An In atom (bonded to 5 O; to 6 O without the defect; 2.89 Å from the defect) at an O vacancy holding one H (charge +1; as H on metal; the missing O was bonded to 3 In; nearest metals In at 2.1 Å, In at 2.2 Å, In at 2.9 Å, In at 3.7 Å and In at 3.7 Å) in amorphous InGaZnO_x (In/Ga/Zn molar ratio 4/1/1) was studied in HSE06 on r2SCAN geometries (remark: such values missed their lab check, which had only other elements; a learned potential made the glass), where its C_Q(¹¹⁵In) equals -296 MHz.